Computed values

compound	case	theory	remark	result
gaseous GaHF⁺	singlet, cation of: fluorohydridogallium	ωB97X-D3(BJ)	-	zero-point energy 0.249 eV
gaseous In(NH2)3	name: triamidoindium	ωB97X-D3(BJ)	-	zero-point energy 2.036 eV
gaseous MoI3⁻	quintet, anion of: molybdenum triiodide	ωB97X-D3(BJ)	-	zero-point energy 0.046 eV
gaseous SiMe(CF3)	name: methyl(trifluoromethyl)silicon	ωB97X-D3(BJ)	-	zero-point energy 1.358 eV
gaseous TiCp(NMe2)	name: (cyclopentadienyl)(dimethylamido)titanium	ωB97X-D3(BJ)	-	zero-point energy 4.505 eV
gaseous In(CH2Ph)Cl2	name: (benzyl)dichloroindium	ωB97X-D3(BJ)	-	zero-point energy 3.308 eV
gaseous CoH2Cl⁺	quartet, rearranged, cation of: chlorodihydridocobalt	ωB97X-D3(BJ)	-	zero-point energy 0.406 eV
gaseous Sn(dmamp)2	name: bis(1-dimethylamino-2-methyl-2-propoxo)tin	ωB97X-D3(BJ)	-	zero-point energy 10.977 eV
gaseous LaH3⁻	doublet, anion of: lanthanum trihydride	ωB97X-D3(BJ)	-	zero-point energy 0.295 eV
gaseous Pt(PF3)⁻	doublet, anion of: (trifluorophosphine)platinum	ωB97X-D3(BJ)	-	zero-point energy 0.261 eV; harmonic wavenumber of the lowest-frequency vibration 150 1/cm; ω_max (harmonic) 844 1/cm
gaseous WF⁺	quintet, cation of: tungsten monofluoride	ωB97X-D3(BJ)	-	zero-point energy 0.049 eV; ω_harm 785 1/cm
gaseous AlH(NCO)	name: hydrido(isocyanato)aluminium	ωB97X-D3(BJ)	-	zero-point energy 0.519 eV; harmonic wavenumber of the lowest-frequency vibration 82 1/cm; ω_max (harmonic) 2360 1/cm
gaseous GeF2(NH2)	name: amidodifluorogermanium	ωB97X-D3(BJ)	-	zero-point energy 0.813 eV; harmonic wavenumber of the lowest-frequency vibration 108 1/cm; ω_max (harmonic) 3654 1/cm
gaseous InH3(PMe3)⁻	doublet, in loosely held pieces, anion of: trihydrido(trimethylphosphine)indium	ωB97X-D3(BJ)	the ion is at best metastable	zero-point energy 3.527 eV
gaseous SiCl(NMe2)⁺	doublet, cation of: chloro(dimethylamido)silicon	ωB97X-D3(BJ)	-	zero-point energy 2.336 eV
gaseous Ni(CO)3⁺	doublet, cation of: tricarbonylnickel	ωB97X-D3(BJ)	-	zero-point energy 0.619 eV; harmonic wavenumber of the lowest-frequency vibration 52 1/cm; ω_max (harmonic) 2337 1/cm